Simulation summary

Compound, Space group, System, Functional, Remark, Result
W4GaS8, F-43m, -, DFT-PBE, "doubtful: the average over energy may be far from the value at the Fermi level itself, and can even change the other way", average DOS within approximately ±0.4 eV of the Fermi level 0.375 states/eV per atom
hexagonal AlB2N3, P-6m2, -, PBE+D3(BJ), -, average DOS within approximately ±0.4 eV of the Fermi level 0.092 states/eV per atom
monoclinic Ti4ZrHfN6, C2/m, -, DFT-r2SCAN, -, average DOS within approximately ±0.4 eV of the Fermi level 0.403 states/eV per atom
Sc5Al2P7, C2/m, -2% biaxial strain in the (010) plane, DFT-r2SCAN, -, average DOS within approximately ±0.4 eV of the Fermi level 0.111 states/eV per atom; E(ε) − E(0) 12.06 meV per atom; ⟨σ∥⟩ (tension positive) -5.450 GPa
tetragonal Ni7FeMn6, P4/mmm, "-4.5% biaxial strain parallel to (001), zero out-of-plane strain", DFT-PBE, -, average DOS within approximately ±0.4 eV of the Fermi level 0.928 states/eV per atom; spin polarisation in the vicinity of the Fermi level -46.71 %; maximum site-projected spin moment 3.392 μ_B; ⟨σ∥⟩ (tension positive) -17.25 GPa
trigonal CSi2, P3m1, -, DFT-PBE, -, average DOS within approximately ±0.4 eV of the Fermi level 0.303 states/eV per atom
cubic NiTi2, Fd-3m, -, DFT-r2SCAN, "doubtful: the average over energy may be far from the value at the Fermi level itself, and can even change the other way", average DOS within approximately ±0.4 eV of the Fermi level 1.223 states/eV per atom
trigonal AlMn7Sc4, P-3m1, "uniaxial ε_[11-20] = -3%, ε⊥ = 0", DFT-r2SCAN, -, "average DOS within approximately ±0.4 eV of the Fermi level 0.980 states/eV per atom; E(ε) − E(0) 10.48 meV per atom; σ (uniaxial, tension positive) -7.885 GPa"
trigonal TaW3S4Se4, P3m1, "+1.6% biaxial strain parallel to (0001), zero out-of-plane strain", GFN1-xTB (tight binding), -, average DOS within approximately ±0.4 eV of the Fermi level 0.278 states/eV per atom; E(ε) − E(0) 5.806 meV per atom; ⟨σ∥⟩ (tension positive) 3.175 GPa
rhombohedral TaZrC2, R-3m, -, DFT-PBEsol, -, average DOS within approximately ±0.4 eV of the Fermi level 0.274 states/eV per atom; ΔE relative to the P-3m1 configuration -45.50 meV per atom
orthorhombic Fe7Cr5Y, Imm2, -, DFT-PBE, doubtful, average DOS within approximately ±0.4 eV of the Fermi level 1.089 states/eV per atom; spin polarisation in the vicinity of the Fermi level -4.81 %; maximum site-projected spin moment 1.846 μ_B
trigonal GeSiCSn, P3m1, pressure: 12 GPa, DFT-PBEsol, "doubtful: the average over energy may be far from the value at the Fermi level itself, and can even change the other way", average DOS within approximately ±0.4 eV of the Fermi level 0.197 states/eV per atom
hexagonal ordered Ta0.5Nb0.5Co2, P-6m2, "+2.4% biaxial strain parallel to (0001), zero out-of-plane strain", DFT-PBEsol, -, average DOS within approximately ±0.4 eV of the Fermi level 1.434 states/eV per atom; spin polarisation in the vicinity of the Fermi level -11.94 %; E(ε) − E(0) 21.10 meV per atom; ⟨σ∥⟩ (tension positive) 12.30 GPa
orthorhombic ordered NiMo0.5W0.5Si4, C222, -, DFT-PBE, -, average DOS within approximately ±0.4 eV of the Fermi level 0.664 states/eV per atom
orthorhombic NbO2, Pbca, +2% (001) biaxial strain, DFT-PBE, -, average DOS within approximately ±0.4 eV of the Fermi level 0.594 states/eV per atom; E(ε) − E(0) 11.70 meV per atom; ⟨σ∥⟩ (tension positive) 8.516 GPa
orthorhombic ordered Hf0.5Ti0.5Ge, Pmma, -, DFT-PBEsol, -, average DOS within approximately ±0.4 eV of the Fermi level 0.546 states/eV per atom
trigonal NbSeTe, P3m1, "-3.6% biaxial strain parallel to (0001), zero out-of-plane strain", PBE+D3(BJ), -, average DOS within approximately ±0.4 eV of the Fermi level 0.775 states/eV per atom; E(ε) − E(0) 34.72 meV per atom; ⟨σ∥⟩ (tension positive) -7.068 GPa
orthorhombic Al2TiLa3O9, Cmmm, -0.8% (001) biaxial strain, DFT-PBEsol, -, average DOS within approximately ±0.4 eV of the Fermi level 0.255 states/eV per atom; spin polarisation in the vicinity of the Fermi level 29.61 %; maximum site-projected spin moment 0.592 μ_B; E(ε) − E(0) 1.814 meV per atom; ⟨σ∥⟩ (tension positive) -2.964 GPa
rhombohedral Ir2Co3Si10, R-3m, -, DFT-PBEsol, -, average DOS within approximately ±0.4 eV of the Fermi level 0.339 states/eV per atom
tetragonal VTiO4, P-421m, -, LAK, -, average DOS within approximately ±0.4 eV of the Fermi level 0.363 states/eV per atom; spin polarisation in the vicinity of the Fermi level 99.88 %; maximum site-projected spin moment 1.035 μ_B
monoclinic NiPtZr2Si2, P21/m, -, DFT-PBEsol, -, average DOS within approximately ±0.4 eV of the Fermi level 0.414 states/eV per atom
TiMo2NbS8, P3m1, -, r²SCAN+rVV10, -, average DOS within approximately ±0.4 eV of the Fermi level 0.277 states/eV per atom
HfNi6Ge3Si3, P-6m2, -2.25% biaxial strain in the (0001) plane, DFT-r2SCAN, -, average DOS within approximately ±0.4 eV of the Fermi level 0.551 states/eV per atom
monoclinic Ru6Ta5Ti, P2/m, pressure: 3 GPa, DFT-r2SCAN, -, average DOS within approximately ±0.4 eV of the Fermi level 0.556 states/eV per atom